Calculated properties

compound, symmetry, system, functional, remark, result
Au2AgInSb, P3m1, -, HSE, doubtful: it includes the strain energy of another functional's geometry, formation enthalpy 0.0 eV atom⁻¹
CaCu2Al2, P4/nmm, "(100) surface, 8.3 Å film", MS-PBEl, -, E_vac − EF 3.8 eV
MgZr6Sn, P-6m2, "Sc substituting for Zr (site 1 of 2), 1 in 18", GGA-PBEsol, -, energy of substitution 0.1 eV
indium(III) sulfide, Pbam, "free-standing 2D crystal, 1 layer", HSE06+D3(BJ), -, CBM depth below vacuum 4.1 eV
ordered ZrIn0.5Al0.5, P4/mmm, "neutral Al antisite on the In site (Al_In), 32-atom cell", r2SCAN-L, "doubtful: the average over energy may be far from the value at the Fermi level itself, and can even change the other way", average DOS within approximately ±0.4 eV of the Fermi level 0.669 states/eV per atom
beta-molybdenum diboride, -, "substitutional Cl on the B site (Cl_B) (site 2 of 2), 1 in 16", r2SCAN+SOC, -, average DOS within approximately ±0.4 eV of the Fermi level 0.273 states/eV per atom
Ti3MoRu2, P4/mmm, "substitutional Fe on the Ru site (Fe_Ru), 1 in 8", DFT-LDA, doubtful: it includes the strain energy of another functional's geometry, energy of substitution 0.6 eV
Ti4V3C3N4, R3m, -, r²SCAN, "doubtful: the cells may be in different spin or electronic states, so their differences needn't come from the stated change", average DOS within approximately ±0.4 eV of the Fermi level 0.486 states/eV per atom
CaRuNiGa2, I-4m2, "(1 0 0) surface plane, 6.2 Å film", r²SCAN, -, E_vac − EF 4.0 eV
CdTiTeO6, P312, "(11-20) surface, 7.7 Å film", r²SCAN, -, CBM depth below vacuum 5.3 eV
LaIrSiN, P4/nmm, "substitutional Pb on the Ir site (Pb_Ir), 1 in 8", GGA-PBEsol, -, energy of substitution 4.6 eV
MgNb4O10, P1, -, TPSS, -, calculated largest spacing between adjacent energy levels near the Fermi level 2.186 eV; calculated HOMO-LUMO gap 0.393 eV